## monoclinic gallium(III) oxide, (Mg_Ga–Si_Ga) defect complex, charge +1, spin 1/2, on the Ga site with 4 O at a mean 1.84 Å and the Ga site with 6 O at a mean 2.00 Å, about C1 symmetry, nucleus: Ga with 4 O at 1.82 to 1.86 Å, 3.27 Å from the atom with the most spin
PBEsol on HSE06 geometries results
⁶⁹Ga nuclear quadrupole coupling eQV_zz/h: -22.6 MHz
Voronoi atomic spin population ρ: -0.001 electrons

## α-gallium nitride, (Al_Ga–Mn_Ga) defect complex, charge +1, spin 3/2, about C1 symmetry, nucleus: Ga with 4 N at 1.93 to 1.95 Å, 3.24 Å from the atom with the most spin
DD-PBE0 on HSE06 geometries results
⁶⁹Ga nuclear quadrupole coupling eQV_zz/h: 7.88 MHz
Voronoi atomic spin population ρ: 0.014 electrons